First-principles data

At the r2SCAN+U level, triclinic FeZrF₆ [P1̄, No. 2] shows a formation energy of -3.47 eV atom⁻¹.
At the r2SCAN+U level, LaVO3 [Pnma] shows a formation energy of -3.27 eV atom⁻¹.
According to DFT (r2SCAN), the (111) face of cubic Nb₆InAl [Pm3̄, No. 200] has a surface energy σ of 1.97 J/m2.
At the hybrid DFT (HSE06) level, petedunnite (CaZnSi₂O₆) shows a theoretical smallest direct gap of 6.36 eV.
According to DFT (r2SCAN), Ti3SnO8 [P2] has a formation energy of -2.94 eV atom⁻¹.
According to hybrid DFT (HSE06), tetragonal CuInGeSe₄ [I4̄, No. 82] has a theoretical smallest direct gap of 1.73 eV and a theoretical band gap with SOC of 1.63 eV. As measured, CuInGeSe4 (tetragonal) has a band gap of 1.3 eV.
At the r2SCAN+rVV10 level, orthorhombic Sr₂Ca₂NF₅ [Immm, No. 71] shows a modulus of rigidity of 35 GPa and an elastic modulus (E) of 90 GPa.
At the DFT (r2SCAN) level, hexagonal Sc₅Te₃ [P6₃/mcm, No. 193] shows a bulk modulus of 74 GPa.
According to DFT (r2SCAN), cubic Sc₄Ge₃ [I4̄3d, No. 220] has a volume of 20.1 Å^3/atom.
According to r2SCAN+rVV10, the (10-12) surface of Sc5CuIn3 [P63/mcm] has a work function φ of 3.84 eV.
At the hybrid DFT (HSE06) level, monoclinic Sr₂FeWO₆ shows a theoretical energy band gap of 0.81 eV.
According to r2SCAN, with faces that a learned potential relaxed and DFT didn't, monoclinic Bi₅Ru₂O₁₂ [C2/m, No. 12] (face: (0 0 1)) has a formation energy of a 5 nm nanoparticle from MLIP-relaxed slabs (no DFT relaxation) of -1.160 eV atom⁻¹.